Crystal & Symmetry & System & Method & Result \\
\hline
AsPO$_4$ & Pnma, no. 62 & at 300 K & r2SCAN+rVV10 & median heat-carrier speed in the least thermally conductive direction 1.7 km s⁻¹; median phonon scattering time for heat-carrying modes in the direction of poorest heat conduction 9.4 ps \\
Sr$_2$BiGaSe$_5$ & Cmc2$_1$, no. 36 & at 300 K & r2SCAN+rVV10 & median speed of the phonons responsible for heat conduction along the easiest heat-flow direction 1.2 km s⁻¹; median relaxation time of heat-carrying phonons along the highest-κ direction 7.2 ps \\